DFT results

Within rev-vdW-DF2, cyclo-C(CH2CH3)CH(O)CHCHCH adsorbed on Rh(100) (remark: this method missed its lab check) is found to have a ΔE_f (vs. CH4(g), H2O(g), H2(g)) of 5.18 eV.